Calculated properties

Q: What does GGA-PBEsol give for cubic MgZn<sub>3</sub>Po<sub>4</sub> [P-43m]?
A: The volume is 32.4 Å³/atom.

Task: estimate the vdW-DF2 result for Pd2Au8InSn [P-1].
Answer: computed band gap 0.00 eV